Compound & Symmetry & System & Method & Remark & Result \\
\hline
zinc-blende CdTe & F-43m & Ag–P defect pair (Ag_Cd–P_Te), charge +2, atom: P with 1 Ag at 2.33 Å and 2 Te at 2.58 Å, part of the defect & PBEsol ΔSCF on r2SCAN geometries & such values missed their lab check, which had only other elements & P 2p binding energy minus that of phosphorus substituting for tellurium in charge state -1 1.97 eV \\
cubic GaP & - & Mg–H defect pair (Mg_Ga–H_i), charge 0, atom: P with 1 H at 1.41 Å and 3 Ga at 2.37 to 2.38 Å, 1.4 Å from the defect & HSE06 ΔSCF on r2SCAN geometries & such values missed their lab check, which had only other elements; one k-point can split like atoms by about 0.3 eV & binding-energy shift of the P 2p photoemission peak from its position in the defect-free material 0.81 eV \\
4H-SiC & P63mc & Cl–P defect pair (Cl_C–P_C), 4H polytype, charge 0, on the C site with 4 Si at 1.88 to 1.90 Å and the C site with 4 Si at 1.89 Å, atom: P with 4 Si at 2.10 to 2.15 Å, part of the defect & PBEsol ΔSCF on r2SCAN geometries & such values missed their lab check, which had only other elements & P 2p binding energy minus that of phosphorus substituting for silicon in charge state +1 -3.31 eV \\
alpha-quartz GeO2 & - & Al–P defect pair (Al_Ge–P_Ge), charge 0, atom: P with 4 O at 1.50 to 1.56 Å, part of the defect & HSE06 ΔSCF on r2SCAN geometries & such values missed their lab check, which had only other elements & P 2p binding energy minus that of phosphorus substituting for germanium in charge state +1 -0.90 eV \\